Computed values

When a Ga atom (bonded to 4 O at 1.86 to 1.90 Å) in amorphous gallium-zinc oxide (2:1 Ga:Zn) (defect-free, melt-quenched sample 8) is calculated with LAK on r²SCAN geometries (remark: such values missed their lab check; a learned potential made the glass), the NQCC C_Q for Ga-71 is 18.0 MHz.
When a Ga atom (bonded to 4 O at 1.83 to 1.89 Å) in amorphous 2:3:1 indium-gallium-zinc oxide (defect-free, melt-quenched sample 4) is calculated with r²SCAN with semicore states (remark: such values missed their lab check; a learned potential made the glass), the NQCC C_Q for Ga-71 is 13.2 MHz.
We ran r²SCAN on a Ga atom (with a share of the trapped electrons; neighbours O at 1.86, 1.86 and 1.87 Å; nearest metal Zn at 2.53 Å; 1.71 Å from the defect) at an O vacancy with one H 2.1 Å away (charge -1; as H on metal; the missing O was bonded to 1 Ga and 3 Zn; the metals nearest to the vacant site are Ga at 1.7 Å, Zn at 1.8 Å, Zn at 2.0 Å, Zn at 2.6 Å and Zn at 2.7 Å) in a-InGaZnO₄ cooled at a rate of 270 × 10¹² K/s (remark: such values missed their lab check; a learned potential made the glass; it may ionize in a larger cell; metals trap two of the electrons, and in HSE06 such forms are almost never as stable as charge +1; includes a lasting rearrangement of the glass; the sign means little, as η is near 1) and found that its NQCC C_Q for Ga-71 is 6.4 MHz and its EFG asymmetry parameter η is 0.98.
We ran HSE06 on r²SCAN geometries on a Ga atom (bonded to 5 O; to 6 O without the defect; 3.87 Å from the defect) at an O vacancy holding two H (charge +2; as one H on metal and a hydroxyl; the missing O was bonded to 3 Ga; nearest metals Ga at 1.8 Å, Ga at 1.8 Å, Ga at 2.5 Å, Ga at 3.3 Å and Ga at 3.4 Å) in amorphous gallium-zinc oxide (5:1 Ga:Zn) (remark: such values missed their lab check; a learned potential made the glass) and found that its NQCC C_Q for Ga-71 is 26.3 MHz.
We ran r²SCAN with semicore states on a Ga atom (bonded to 5 O at 1.86 to 2.13 Å) in amorphous indium-gallium oxide (1:1 In:Ga) (defect-free, melt-quenched sample 6) (remark: such values missed their lab check; a learned potential made the glass) and found that its NQCC C_Q for Ga-71 is 13.6 MHz.
We ran LAK on r²SCAN geometries on a Ga atom (bonded to 4 O; 3.73 Å from the defect) at an O vacancy with one H 3.0 Å away (charge -1; as H on metal; the missing O was bonded to 3 Ga; the metals nearest to the vacant site are Ga at 1.5 Å, Ga at 1.8 Å, Ga at 2.3 Å, Ga at 3.2 Å and Ga at 3.5 Å) in amorphous form of Ga₂O₃ (remark: such values missed their lab check; a learned potential made the glass; metals trap two of the electrons) and found that its NQCC C_Q for Ga-71 is -22.7 MHz.
We ran HSE06 on r²SCAN geometries on a Ga atom (bonded to 5 O; 3.73 Å from the defect) at an O vacancy holding one H (charge -1; as H on metal; the missing O was bonded to 3 Ga; nearest metals Ga at 1.8 Å, Ga at 1.8 Å, Ga at 2.0 Å, Ga at 3.3 Å and Ga at 3.6 Å) in amorphous indium-gallium oxide (1:5 In:Ga) (remark: such values missed their lab check; a learned potential made the glass; metals trap two of the electrons, and in HSE06 such forms are almost never as stable as charge +1) and found that its NQCC C_Q for Ga-71 is 17.4 MHz.
When a Ga atom (bonded to 5 O at 1.86 to 1.98 Å) in amorphous indium-gallium oxide (3:1 In:Ga) (defect-free, melt-quenched sample 6) is calculated with LAK on r²SCAN geometries (remark: such values missed their lab check; a learned potential made the glass; the sign means little, as η is near 1), the NQCC C_Q for Ga-71 is 9.4 MHz.